Calculated properties

Compound, Case, Method, Softest optical mode frequency at q = 0 (negative if unstable) [1/cm]
chalcopyrite-type ZnSnSb2, +1.6% uniaxial strain parallel to [001], DFT-PBEsol, 43.87